DFT results

ωB97M-V//ωB97X-D3(BJ) run on gaseous GaCl2(NiPr2), name: dichloro(diisopropylamido)gallium (remark: not checked against measurements) finished: electron affinity (adiabatic) = 1.15 eV, VDE of the anion = 2.34 eV
PBEsol on rescaled r²SCAN geometries run on titanium disilicide (Cmcm, No. 63), isolated [001] nanowire with a diameter of 0.78 nm, made, 12-atom Ti4Si8 repeat unit, axial transport at 300 K (remark: not checked against measurements) finished: conductance in the ballistic limit = 2.98 G₀, ballistic conductance per unit area = 0.490 ×10¹⁵ S/m², ratio of ballistic conductance per cross-sectional area to that of the bulk = 1.28, conductivity relative to bulk at the same constant relaxation time = 0.799, majority-spin fraction of the ballistic conductance = 70 %
r²SCAN molecular dynamics run on Mo(110), with half a layer of O in threefold hollows (2×1), one impact of a neutral 50 eV Ar atom, incident at 75° from the normal, on a line that passes 1.77 Å from O 1.1 Å above the top and 0.94 Å from O 1.1 Å above the top, slab at 0 K, depths below the host's highest atom, negative above it (remark: one trajectory, not a mean) finished: kinetic energy (KE) of the substrate atoms at a simulation time of 153.8 fs = 2.05 eV, kinetic energy (KE) of the substrate atoms at a simulation time of 196.4 fs = 2.86 eV
HSE06 run on V_O + 2 F near the amorphous HfO2/amorphous SiO2 interface, model 2, a-HfO2 side of interface 1, d = 0.3 Å (remark: one site in one model; not checked against measurements) finished: binding energy (positive if bound) relative to 2 separate atoms of interstitial F 5.5 Å into the amorphous SiO2, Fermi level at the CBM of amorphous HfO2 = 1.13 eV